Calculated properties

Calculations on the H_{i}–H_{i} pair in diamond (carbon) (charge 0, C3v symmetry, atom: the defect's H with the shorter distance to its nearest C, with 1 C as neighbours) with r2SCAN meta-GGA yield a highest local vibrational mode (LVM) frequency with only this atom allowed to move of 3594 cm⁻¹, a single-atom vibrational frequency along the axis of intermediate stiffness with all other atoms frozen of 1813 cm⁻¹ and a lowest principal Einstein frequency of the atom with the rest of the lattice held fixed of 1810 cm⁻¹.
With HSE06 at r²SCAN's lattice, we obtain for C on Si's site next to Cl on C's site in 4H-SiC [P63mc] (4H polytype, charge +1, Cs symmetry, atom: the defect's C, with 3 C as neighbours) a highest local vibrational mode (LVM) frequency with only this atom allowed to move of 770 cm⁻¹.
With PBEsol at r²SCAN's lattice, we obtain for P on Si's site next to Ti on Si's site in β-Si3N4 [P63/m] (charge +1, C1 symmetry, atom: the defect's P, with 4 N as neighbours) a highest local vibrational mode (LVM) frequency with only this atom allowed to move of 662 cm⁻¹.
With RPBE at r²SCAN's lattice, we obtain for the N_{O}–Sn_{Si} pair in α-quartz silica [P3_221] (charge -1, C1 symmetry, atom: the defect's N, with 1 Si and 1 Sn as neighbours) a highest local vibrational mode (LVM) frequency with only this atom allowed to move of 959 cm⁻¹.